Calculated properties

Q: What does GGA-PBEsol give for SrCa2Ir(001) surface [Cmcm] (thickness t = 9.2 Å)?
A: The near-Fermi-level density of states (DOS, window half-width ≈ 0.2 eV) is 0.447 states/eV per atom.

Q: What does vdW-DF2 give for scandium on the iron site (site 1 of 2) in ferroferric oxide (Fe3O4) [Amm2] (1/18 substitution) (remark: doubtful: it includes the strain energy of another functional's geometry)?
A: The ΔE_sub is -6.04 eV.